Crystal  Symmetry  Case  Functional  Remark  E$_{surf}$ [J/m2]  experimental value
Y$_4$Pd$_3$Ga$_{16}$  P4/mmm, no. 123  (111) face  DFT-PBEsol  -  1.12  -
olivine-type cadmium orthogermanate  -  (201) face  r2SCAN+rVV10  -  1.18  -
BaZnBe$_2$O$_4$  P$\bar{6}$2c, no. 190  (20$\bar{2}$3) face  DFT (r2SCAN)  -  1.02  -
Cu$_8$As  I4/mmm, no. 139  (310) face  DFT (r2SCAN)  -  1.28  -
Li$_3$ZnNb$_4$O$_{12}$  P1, no. 1  (110) face  DFT (r2SCAN)  -  1.06  -
LuCuS$_2$  P3m1, no. 156  (10$\bar{1}$2) face  DFT (r2SCAN)  -  0.57  -
Ag$_2$SnTeS$_2$  Imm2, no. 44  (011) face  DFT (r2SCAN)  -  0.22  -
IrPtB  Fdd2, no. 43  (010) face  DFT (r2SCAN)  -  1.74  -
LiMg$_3$Zn  Cmcm, no. 63  (001) face  DFT (r2SCAN)  -  0.79  -
kesterite AgCuZnSnSe$_4$  -  (101) face  DFT (r2SCAN)  -  0.34  -
Th2Ge  I4/mcm  (321) surface  DFT (r2SCAN)  -  1.41  -
Pd$_4$Ta$_2$O$_9$  P$\bar{3}$c1, no. 165  (01$\bar{1}$1) face  r2SCAN+U  perhaps lowered by a distortion  0.81  -
Ag2CdZn3Ga2S8  P1  (001) surface  r2SCAN+rVV10  -  0.58  -
TiNb3O6  R-3  (21-31) surface  DFT (r2SCAN)  -  1.15  -
V$_8$N  P4$_2$/mnm, no. 136  (110) face  DFT (r2SCAN)  -  2.69  -
CuCd$_2$GaSe$_4$  I$\bar{4}$2m, no. 121  (102) face  DFT (r2SCAN)  -  0.40  -
antifluorite potassium monoxide  -  (110) face  DFT (r2SCAN)  -  0.33  -
Pd$_4$Cu$_3$Al$_2$  P$\bar{3}$m1, no. 164  (01$\bar{1}$3) face  DFT (r2SCAN)  -  1.60  -
D023-ZrGa$_3$  -  (116) face  DFT (LDA)  -  1.45  -
SrLaMnSbO$_6$  Pc, no. 7  (011) face  r2SCAN+U  may be polar  1.30  -
NaSc2S3  P63/mmc  (0001) surface  DFT (r2SCAN)  -  0.64  -
Sc4TaN5  P63/mmc  (10-12) surface  DFT (r2SCAN)  -  2.46  -
Sc2GeTe4  C2/m  (40-1) surface  DFT (r2SCAN)  -  0.23  -
La$_3$Mn$_4$Sn$_4$  Immm, no. 71  (121) face  DFT (r2SCAN)  -  0.91  -
Cd2Sb2AsI  C2/c  (201) surface  r2SCAN+rVV10  -  0.51  -
BiMg$_2$O$_2$(PO$_4$)  Cmcm, no. 63  (130) face  DFT (r2SCAN)  -  0.86  -
Cd3ZnSe4  P-43m  (100) surface  r2SCAN+rVV10  -  0.61  -
Zr$_2$Se$_2$S  C2/m, no. 12  (010) face  DFT (r2SCAN)  -  0.53  -
tetragonal zirconium oxide  -  (001) face  DFT (r2SCAN)  -  1.39  ZrO2 (tetragonal, P42/nmc): mean surface energy = 0.9 J/m² (nanostructure, surface enthalpy, nanocrystalline samples, area from XRD crystallite size, oxide melt solution calorimetry)
fcc gallium  -  (100) face  DFT-PBEsol  -  0.60  Ga (Cmce): mean surface energy = 0.767 J/m² (283 to 293 K)
cubic zirconium oxysulfide  -  (110) face  DFT (r2SCAN)  -  0.95  -
La$_2$Rh$_3$Bi$_2$  I2$_1$3, no. 199  (110) face  r2SCAN+rVV10  -  0.91  -